Calculated properties

Q: What does HSE06 ΔSCF on r2SCAN+rVV10 geometries give for a C atom (in C9H24HfN3; bonded to 3 H and N; one of 3 alike) of the adsorbed product of the step O-H* + Hf(NEtMe)4 → O-Hf(NEtMe)3* + HNEtMe on surface-hydroxylated m-ZrO2(-111) (4.5 OH_br/nm²) (surface coverage 0.75 nm⁻²) (remark: its lab check passed, but had no case like this; the product may have lower forms)?
A: The C 1s BE (vs. E_vac of the adsorbate-free surface, one-point calibration to experiment) is 290.30 eV.

Q: What does LAK on r2SCAN geometries give for an H atom (of a hydroxyl; nearest O at 0.970 and 2.76 Å; its O has Zn at 1.98 Å (which has 4 O), Zn at 2.02 Å (4 O), Zn at 2.06 Å (4 O)) at interstitial H (charge -1; as a hydroxyl; nearest metals Zn at 2.5 Å, Zn at 2.5 Å, Zn at 2.6 Å, Zn at 2.6 Å and Zn at 3.1 Å) in amorphous Ga-Zn-O with Ga:Zn = 1:5 (remark: such values missed their lab check, which had only other elements; a learned potential made the glass; metals trap two of the electrons, and in HSE06 such forms are almost never as stable as charge +1; includes a lasting rearrangement of the glass)?
A: The ²H quadrupolar coupling constant (C_Q) is 0.288 MHz and the electric-field-gradient (EFG) asymmetry η is 0.02.

Task: estimate the r2SCAN meta-GGA result for an In atom (bonded to 6 O; 3.59 Å from the defect) at interstitial H (charge -1; as H on metal; nearest metals In at 1.8 Å, In at 2.0 Å, Ga at 2.1 Å, In at 2.6 Å and In at 3.5 Å) in amorphous indium gallium zinc oxide with an atomic ratio of In:Ga:Zn = 4:2:3 (remark: such values missed their lab check, which had only other elements; a learned potential made the glass; usually not the lowest form at this charge).
Answer: ¹¹⁵In C_Q 179 MHz and electric-field-gradient (EFG) asymmetry η 0.40

Q: What does rev-vdW-DF2 give for Hf(NMe2)4 adsorbed on Ir(111), with a quarter layer of O in fcc hollows (2×2) (coverage 0.98 per nm², intact) (remark: not checked against measurements)?
A: The adsorption energy, negative when adsorption is favourable is -3.12 eV.

Q: What does r2SCAN on r2SCAN+rVV10 geometries give for the 7-cation-layer free-standing (010) slab of C2/m θ-Al2O3 (indices based on a 11.8 × 2.9 × 5.6 Å unit cell, bare surfaces) (remark: not checked against measurements; it may have no barrier to the lower form; only metastable)?
A: The surface energy per unit area (mean of both faces) is 2.1 J m-2, the energy relative to the bulk α (corundum, R-3c) phase is 668.8 meV per cation and the magnitude of the vacuum-level step across the film is 0.00 eV.

Q: What does ωB97M(2) with measured sublimation enthalpies give for the reaction Ru(C2H5)Cp(CO)2(g) + CH3OH(g) → Ru(s) + 7/2 C2H4(g) + 3 CO(g) (remark: the same calculation in ωB97M-V missed its lab check)?
A: The reaction enthalpy at 298 K is 3.28 eV.

Q: What does PBEsol ΔSCF on r2SCAN geometries give for an N atom (bonded to 5 Ti at 2.12 to 2.23 Å and 1 Hf at 2.16 Å; 2.9 Å from the defect's centre; in the electrode's outer plane) at an N vacancy (in the electrode's outer plane) in a stack of amorphous HfO2 sandwiched between TiN(001) electrodes (remark: atoms' shifts narrowly missed their lab check; one small model of the interface; the stack has a lower, rebuilt form)?
A: The ΔBE (N 1s, same atom, with defect minus without) is 0.20 eV, the N 1s ΔBE, initial-state part (with defect minus without, same atom) is 0.16 eV and the core-hole screening contribution to the N 1s shift with respect to the same atom in the absence of the defect is 0.04 eV.

Q: What does r2SCAN on r2SCAN+rVV10 geometries give for a surface Ga atom (bonded to 4 O, and to O of the adsorbate; 2.7 Å below the adsorbate-free surface's top heavy atom) beside the adsorbed product of the step O-MoO2Cl* + H2O → O-MoO2(OH)* + HCl (earlier: MoO2Cl2 binds at O-H and loses Cl as HCl) on a-InGaZnO4 (6.9 OH/nm²) (surface coverage 0.86 nm⁻²) (remark: one small patch, and a learned potential made the glass; the surface is metastable, as it has a lower form; the product may have lower forms)?
A: The Bader effective charge of gallium in the ground state is 1.95 e and the Bader charge on core-ionised Ga, counting the hole's positive charge is 2.34 e.

Task: estimate the ωB97M-V/SMD//B3LYP-D4 with no outer waters result for the aqueous conversion of [Ce(C3H3O4)(H2O)7]²⁺ (capped square antiprismatic, doublet, ligand bound by 2 carboxyl O, protonated at carboxyl O) to [Ce(C3H3O4)(H2O)8]²⁺ (tricapped trigonal prismatic, doublet, ligand bound by 1 carboxyl O, protonated at carboxyl O) (balanced by liquid water; ligand, in any protonation state: malonate) (remark: not checked against measurements).
Answer: standard Gibbs energy difference (products − reactants) at 25 °C 1.5 kJ/mol

Task: estimate the PBEsol ΔSCF on r2SCAN+rVV10 geometries result for a surface Hf atom (bonded to 6 O, and to F of the adsorbate; 1.1 Å below the adsorbate-free surface's top heavy atom; one of 2 alike) beside intact adsorbed MoF6 on bare monoclinic-phase HfO2 (-111) substrate (surface coverage 0.76 nm⁻²) (remark: its lab check passed, but had no case like this; its calibration, in a metal, may not carry over; at best metastable, as a reacted form is lower; less sure for a transition metal in a compound).
Answer: Hf 4f7/2 BE (vs. E_vac of the adsorbate-free surface, one-point calibration to experiment) 21.47 eV

Q: What does r2SCAN+rVV10//rev-vdW-DF2 give for Ni(CH3CH(CH3)NC(CH3)NC(CH3)CH3) adsorbed on Ni-terminated δ-Ni2Si(100) (axes b < a < c) (remark: the same calculation in rev-vdW-DF2 missed its lab check)?
A: The E_form using solid Ni and CH4, NH3 and H2 gases as references is 6.13 eV.

Task: estimate the PBEsol (partly with r2SCAN force constants) + T-matrix and Boltzmann transport result for an Au-on-Si substitution in beta-silicon nitride (charge state -3, off-center Au, free-carrier scattering neglected, defect concentration 1×10²⁰ cm⁻³) (remark: the same calculation in r2SCAN missed its lab check on dopants that give free carriers; the defect's scattering is probably a little low; this method makes the pure crystal's conductivity far too high).
Answer: mean phonon-defect scattering rate τ⁻¹ at 2 THz from the force-constant perturbation VK alone 3.7 ns⁻¹, mean phonon-defect scattering rate τ⁻¹ at 3 THz from the force-constant perturbation VK alone 44 ns⁻¹, mean phonon-defect scattering rate τ⁻¹ at 4 THz from the force-constant perturbation VK alone 180 ns⁻¹, mean phonon-defect scattering rate τ⁻¹ at 6 THz from the force-constant perturbation VK alone 270 ns⁻¹, mean phonon-defect scattering rate τ⁻¹ at 8 THz from the force-constant perturbation VK alone 250 ns⁻¹ and mean phonon-defect scattering rate τ⁻¹ at 12 THz from the force-constant perturbation VK alone 210 ns⁻¹

Task: estimate the ωB97X-D3(BJ) result for the first-order saddle point along the gas-phase silylation pathway from AlF3 + Si2H6 to Al(SiH3)F2 + SiH3F (singlet reaction channel).
Answer: bond-forming Si···F distance 1.84 Å and MBO of the forming Si–F bond 0.54

Q: What does HSE06 hybrid DFT give for Os on Si's site in α-quartz SiO2 in P3221 (charge +1, spin 1/2, about C2 symmetry, nucleus: O with 1 Si at 1.67 Å and 1 Os at 1.80 Å, 1.8 Å from the atom with the most spin, mean of 2 alike)?
A: The site-projected net spin of p character (PAW sphere) is 0.057 electrons.

Q: What does HSE06 on r2SCAN geometries give for a Zn atom (bonded to 5 O; 3.55 Å from the defect) at an O vacancy holding one H (charge -1; as H on metal; the missing O was bonded to 3 In and 1 Zn; nearest metals In at 1.9 Å, Zn at 2.3 Å, In at 2.3 Å, In at 2.5 Å and In at 3.7 Å) in amorphous indium gallium zinc oxide with an atomic ratio of In:Ga:Zn = 5:1:3 (remark: such values missed their lab check; a learned potential made the glass; it may ionize in a larger cell; metals trap two of the electrons, and in HSE06 such forms are almost never as stable as charge +1)?
A: The ⁶⁷Zn NQCC (C_Q) is 12.3 MHz.

Q: What does PW6B95-D3(BJ)//ωB97X-D3(BJ) give for the pre-reactive complex for gas-phase ligand exchange between RuOF4 and AlH3 to form RuH(O)F3 and AlH2F (spin-zero state) (remark: not checked against measurements)?
A: The enthalpy change from the free reactants at 298 K is -48.5 kJ/mol.

Task: estimate the HSE06 (relaxed in HSE06) result for O-site N in amorphous In-Zn mixed oxide ([In]:[Zn] = 5:1) (site-averaged) (remark: a learned potential made the glass; not checked against measurements, and a related check on crystals missed; the RPA puts such levels lower in energy).
Answer: transition level ε(1+/1-) measured down from the CBM 0.15 eV

Task: estimate the a mean-field microkinetic model on r2SCAN+rVV10//rev-vdW-DF2 (worse than guessing on published processes) result for thermal ALD of RuAl on Al-terminated RuAl(100) from RuO4, then Al(CH3)3, then H2 (doses: 10 Pa for 2 s then 100 Pa for 10 s then 100 Pa for 10 s, with 5 s purges) (remark: this model missed its lab check; saturation is unsure, as dense layers rebuild the surface; no growth of RuAl, with solid Al2O3 favoured; that may be false, as this functional puts deposition too far uphill; the co-reactant alone keeps depositing its own metal; not yet steady).
Answer: net Al deposition per ALD cycle at 400 °C 0.00 atoms/nm² and net Ru deposition per ALD cycle at 400 °C 0.016 atoms/nm²

Task: estimate the r2SCAN meta-GGA result for a Zn atom (bonded to 4 O; 3.12 Å from the defect) at interstitial H (charge -1; as H on metal; nearest metals Ga at 1.6 Å, Ga at 2.1 Å, Ga at 2.9 Å, Zn at 3.1 Å and Zn at 3.2 Å) in amorphous Ga-Zn oxide (Ga:Zn = 2:1) (remark: such values missed their lab check; a learned potential made the glass; usually not the lowest form at this charge; includes a lasting rearrangement of the glass).
Answer: ⁶⁷Zn NQCC (C_Q) -17.9 MHz and electric-field-gradient (EFG) asymmetry η 0.81

Task: estimate the HSE06 hybrid DFT result for Pd on Si's site in diamond cubic Si in Fd-3m (net spin 1 μB at charge +1 and 0 μB at charge 0) (remark: the spin is unsure).
Answer: mass-weighted lattice relaxation ΔQ between the +1 and 0 charge states 2.82 amu^½ Å and maximum displacement of any atom between the q = +1 and q = 0 geometries 0.17 Å

Task: estimate the r2SCAN-D4//ωB97X-D3(BJ) result for the gas-phase ion-pair formation e⁻ + ZrCp2Cl → ZrCp2⁺ + Cl⁻ + e⁻ (remark: not checked against measurements).
Answer: thermochemical reaction threshold ΔE(0 K) 6.96 eV

Q: What does rev-vdW-DF2//r2SCAN+rVV10 give for the reaction La* + 3 Cl* + 3 Hhfac(g) → La vacancy + La(hfac)3(g) + 3 HCl(g) at a top La atom (originally bonded to 8 Cl) on LaCl3(10-10) (1.96 nm² surface cell) (remark: r2SCAN+rVV10 missed its lab check on which materials etch)?
A: The overall energy of reaction per atom etched is 3.21 eV.

Q: What does r2SCAN+rVV10//rev-vdW-DF2 give for a NO adsorbate on Si-terminated CoSi2(111) bearing 2.7 Co atoms nm⁻² (surface cell area 1.12 nm²) (remark: the same calculation in rev-vdW-DF2 missed its lab check on clean surfaces; may include the slab's own magnetism; the program warned about an electronic state)?
A: The surface binding energy of the adsorbate, Eb (negative if bound) is -2.64 eV and the change in E_ads with respect to the pristine surface (positive = less strongly bound) is -0.94 eV.

Task: estimate the transition-state theory on rev-vdW-DF2//r2SCAN+rVV10 result for the reaction Ru(EtCp)2 → C14H17Ru* + H* (by C-H scission; Ru(EtCp)2 = bis(ethylcyclopentadienyl)ruthenium) at a full inhibitor layer of butanethiol (bound by BuSH + OH* → C4H9S* + H2O; 5.7 per nm²) on wurtzite CoO(0001) with 5.7 bridging OH per nm² (a model of cobalt's native oxide) (1.40 nm² cell, gas at 10 Pa) (remark: not checked against measurements; from a constrained structure, not a true saddle; the final products' energy is unknown; this method nearly closes the oxide's gap; with estimated vibrations).
Answer: log10 of the net turnover frequency in s⁻¹ at 150 °C, neglecting competing reactions -75.9, log10 of the net turnover frequency in s⁻¹ at 250 °C, neglecting competing reactions -61.6 and log10 of the net turnover frequency in s⁻¹ at 350 °C, neglecting competing reactions -51.9